First-principles data

orthorhombic SrAg2Ga3 (Cmcm) | r²SCAN | R(450 nm): 64 % | R(550 nm): 64 % | R(633 nm): 62 % | R(650 nm): 61 %
NiRu4Ir (Amm2) | r²SCAN | R(450 nm): 72 % | R(550 nm): 71 % | R(633 nm): 70 % | R(650 nm): 70 %
tetragonal Co3CrN4 (I-42m) | r²SCAN | R(450 nm): 55 % | R(550 nm): 56 % | R(633 nm): 54 % | R(650 nm): 54 %
tetragonal Ba2Ag4In3Sn (P-4m2) | r²SCAN | R(450 nm): 51 % | R(550 nm): 66 % | R(633 nm): 67 % | R(650 nm): 68 %
Sc2Pd8P (Immm) | r²SCAN | R(450 nm): 48 % | R(550 nm): 50 % | R(633 nm): 48 % | R(650 nm): 48 %
orthorhombic Y4Au3Sn (Pmm2) | r²SCAN | R(450 nm): 42 % | R(550 nm): 48 % | R(633 nm): 52 % | R(650 nm): 53 %
Sc3Ir5B2 (P4/mbm) | r²SCAN | R(450 nm): 44 % | R(550 nm): 51 % | R(633 nm): 57 % | R(650 nm): 58 %
tetragonal Ca5Mg2Zn2Ga (P4/mbm) | r²SCAN | R(450 nm): 60 % | R(550 nm): 60 % | R(633 nm): 65 % | R(650 nm): 67 %
cubic ZrNb2Ir (F-43m) | r²SCAN | R(450 nm): 63 % | R(550 nm): 63 % | R(633 nm): 64 % | R(650 nm): 64 %
cubic Nd6Mg23C (Fm-3m) | r²SCAN | R(450 nm): 72 % | R(550 nm): 63 % | R(633 nm): 65 % | R(650 nm): 65 %
AgIn8Bi2 (C2/m) | r²SCAN | R(450 nm): 80 % | R(550 nm): 80 % | R(633 nm): 80 % | R(650 nm): 80 %
Ba2CuAu6Ga (R-3m) | r²SCAN | R(450 nm): 47 % | R(550 nm): 58 % | R(633 nm): 51 % | R(650 nm): 50 %